Calculated properties

We ran r2SCAN-D4//ωB97X-D3(BJ) on the gas-phase dissociative ionization e⁻ + Hf(NMe2)3(NEtMe) → Hf(NMe2)3 + NEtMe⁺ (rearranged) + 2 e⁻ (remark: not checked against measurements) and found that its thermochemical onset at 0 K is 9.21 eV. We ran PBE0-D3(BJ)//ωB97X-D3(BJ) on the gas-phase dissociative ionization e⁻ + ReCl → Re⁺ + Cl + 2 e⁻ (remark: not checked against measurements; includes a large, rough spin-orbit shift; a ground state's spin is unsure) and found that its thermochemical onset at 0 K is 11.00 eV. We ran ωB97M-V//ωB97X-D3(BJ) on gas-phase Br⁺ formation via e⁻ + VBr → V + Br⁺ + 2e⁻ (remark: not checked against measurements; includes a large, rough spin-orbit shift; a ground state's spin is unsure) and found that its thermochemical onset at 0 K is 15.30 eV. When the gas-phase dissociative electron attachment e⁻ + Si(OH)3(OEt) → Si(OH)3⁻ + OEt is calculated with B2GP-PLYP-D3(BJ)//ωB97X-D3(BJ) (remark: not checked against measurements; a structure keeps a stray imaginary mode), the thermochemical onset at 0 K is 4.04 eV. When the gas-phase dissociative electron attachment e⁻ + PO(OMe)2 → PO(OMe) + OCH3⁻ is calculated with r2SCAN-D4//ωB97X-D3(BJ) (remark: not checked against measurements), the thermochemical onset at 0 K is 0.56 eV. We ran PBE0-D3(BJ)//ωB97X-D3(BJ) on the gas-phase dissociative ionization e⁻ + C6H6 → Ph + H⁺ + 2 e⁻ (parent molecule: benzene) and found that its thermochemical onset at 0 K is 18.29 eV. When the gas-phase ion-pair formation e⁻ + Re(O)Me → ReMe⁺ + O⁻ + e⁻ is calculated with CCSD(T)//ωB97X-D3(BJ) (remark: not checked against measurements; some of this molecule's thresholds have a large triples correction; includes a large, rough spin-orbit shift), the thermochemical onset at 0 K is 12.14 eV. When gas-phase Br⁺ formation via e⁻ + AuBr → Au + Br⁺ + 2e⁻ is calculated with B2GP-PLYP-D3(BJ)//ωB97X-D3(BJ) (remark: not checked against measurements; includes a large, rough spin-orbit shift), the thermochemical onset at 0 K is 14.22 eV. When the gas-phase dissociative ionization e⁻ + MeCH=NH → CH3CHN + H⁺ + 2 e⁻ (parent molecule: ethanimine) is calculated with CCSD(T)//ωB97X-D3(BJ), the thermochemical onset at 0 K is 17.40 eV. We ran PBE0-D3(BJ)//ωB97X-D3(BJ) on electron-impact dissociative attachment of WS3 gas forming WS2 and S⁻ (remark: not checked against measurements; a ground state's spin is unsure) and found that its thermochemical onset at 0 K is 2.66 eV. When the gas-phase dissociative electron attachment e⁻ + MoMeF2 → MoF2⁻ + CH3 is calculated with r2SCAN-D4//ωB97X-D3(BJ) (remark: not checked against measurements; a ground state's spin is unsure), the thermochemical onset at 0 K is 1.18 eV. When the gas-phase dissociative ionization e⁻ + GaMe(OH) → Ga(OH) + CH3⁺ + 2 e⁻ is calculated with ωB97M-V//ωB97X-D3(BJ) (remark: not checked against measurements), the thermochemical onset at 0 K is 10.59 eV. We ran PBE0-D3(BJ)//ωB97X-D3(BJ) on the ionizing electron–BCl(AsH3) collision in the gas phase that yields the BCl cation, a neutral AsH3 fragment and 2 free electrons (remark: not checked against measurements; the neutral has a lower form) and found that its thermochemical onset at 0 K is 9.80 eV. We ran CCSD(T)//ωB97X-D3(BJ) on electron-impact ion-pair formation from gas-phase GaCl3(OH2) giving GaCl2(OH2)⁺ and Cl⁻ (remark: not checked against measurements) and found that its thermochemical onset at 0 K is 7.79 eV. When the gas-phase ion-pair formation e⁻ + AsH2(NMe2) → AsH(NMe2)⁺ + H⁻ + e⁻ is calculated with ωB97M-V//ωB97X-D3(BJ) (remark: not checked against measurements), the thermochemical onset at 0 K is 8.85 eV. We ran B2GP-PLYP-D3(BJ)//ωB97X-D3(BJ) on the gas-phase dissociative ionization e⁻ + AgCl(NH3) → AgCl⁺ + NH3 + 2 e⁻ (remark: not checked against measurements) and found that its thermochemical onset at 0 K is 11.16 eV. We ran B2GP-PLYP-D3(BJ)//ωB97X-D3(BJ) on electron-impact dissociative attachment of C2H3Cl gas forming C2H3 and Cl⁻ (parent molecule: chloroethylene) (remark: not checked against measurements) and found that its thermochemical onset at 0 K is 0.46 eV. When the gas-phase dissociative ionization e⁻ + W(CO)5(CNMe) → W(CO)5 + CNMe⁺ + 2 e⁻ (CNMe: methyl isocyanide) is calculated with B2GP-PLYP-D3(BJ)//ωB97X-D3(BJ) (remark: not checked against measurements), the thermochemical onset at 0 K is 13.59 eV. When the electron-induced dipolar dissociation of gaseous Rh(OAc)3 into Rh(OAc)2⁺ and OAc⁻ is calculated with ωB97M-V//ωB97X-D3(BJ) (remark: not checked against measurements; a ground state's spin is unsure), the thermochemical onset at 0 K is 8.44 eV. When the gas-phase electron–CoF(NH2) collision process yielding the Co(NH2)⁺ fragment ion, a neutral F atom and 2 free electrons is calculated with ωB97M-V//ωB97X-D3(BJ) (remark: not checked against measurements), the thermochemical onset at 0 K is 12.64 eV. We ran PBE0-D3(BJ)//ωB97X-D3(BJ) on the dissociative (e,2e) ionization of gas-phase GeH3(OH) to OH⁺ and neutral GeH3 (remark: not checked against measurements) and found that its thermochemical onset at 0 K is 17.04 eV. When the gas-phase dissociative ionization e⁻ + GeMe3Cl → GeMe3⁺ + Cl + 2 e⁻ is calculated with ωB97M-V//ωB97X-D3(BJ) (remark: not checked against measurements), the thermochemical onset at 0 K is 10.74 eV. When the gas-phase dissociative ionization e⁻ + WO(NH2)2 → WO(NH2) + NH2⁺ + 2 e⁻ is calculated with ωB97M-V//ωB97X-D3(BJ) (remark: not checked against measurements), the thermochemical onset at 0 K is 15.76 eV. When the gas-phase ion-pair formation e⁻ + MoMe6 → MoMe5⁺ (rearranged) + CH3⁻ + e⁻ is calculated with PBE0-D3(BJ)//ωB97X-D3(BJ) (remark: not checked against measurements), the thermochemical onset at 0 K is 7.30 eV. When the gas-phase dissociative ionization e⁻ + SnCl3(OAc) → SnCl2(OAc) + Cl⁺ + 2 e⁻ is calculated with PBE0-D3(BJ)//ωB97X-D3(BJ) (remark: not checked against measurements), the thermochemical onset at 0 K is 16.41 eV. We ran B2GP-PLYP-D3(BJ)//ωB97X-D3(BJ) on the RuF2⁻ + F dissociation channel of electron attachment to an isolated RuF3 molecule (remark: not checked against measurements) and found that its thermochemical onset at 0 K is 1.11 eV. We ran PBE0-D3(BJ)//ωB97X-D3(BJ) on the gas-phase dissociative electron attachment e⁻ + B(OMe) → B⁻ + OCH3 (remark: not checked against measurements) and found that its thermochemical onset at 0 K is 5.64 eV. When the gas-phase ion-pair formation e⁻ + InMe2(CH2SiMe3) → InMe(CH2SiMe3)⁺ + CH3⁻ + e⁻ is calculated with PBE0-D3(BJ)//ωB97X-D3(BJ) (remark: not checked against measurements), the thermochemical onset at 0 K is 8.26 eV. We ran ωB97M-V//ωB97X-D3(BJ) on the gas-phase ion-pair formation e⁻ + HfCpH3 → HfCpH2⁺ + H⁻ + e⁻ (remark: not checked against measurements) and found that its thermochemical onset at 0 K is 8.94 eV. We ran r2SCAN-D4//ωB97X-D3(BJ) on the gas-phase ion-pair formation e⁻ + AsH(OMe) → As(OMe)⁺ + H⁻ + e⁻ (remark: not checked against measurements) and found that its thermochemical onset at 0 K is 10.23 eV. When the dissociative (e,2e) reaction of gas-phase WI3 leading to neutral WI2 and the I⁺ ion is calculated with ωB97M-V//ωB97X-D3(BJ) (remark: not checked against measurements; includes a large, rough spin-orbit shift), the thermochemical onset at 0 K is 13.27 eV. We ran B2GP-PLYP-D3(BJ)//ωB97X-D3(BJ) on the gas-phase dissociative electron attachment e⁻ + Al(OiPr) → Al⁻ + OiPr (remark: not checked against measurements) and found that its thermochemical onset at 0 K is 4.83 eV.